{"compound": "acac* + HCOOH* → Hacac* + HCOO* on Rh(100)", "system": "Hacac: acetylacetone (enol), acac: acetylacetonate", "method": "harmonic transition-state theory on optB88-vdW//rev-vdW-DF2", "remark": "the same calculation in rev-vdW-DF2 missed its lab check on barriers", "log10 k_b (s⁻¹ per site, unit coverages) at 300 °C": 8.3}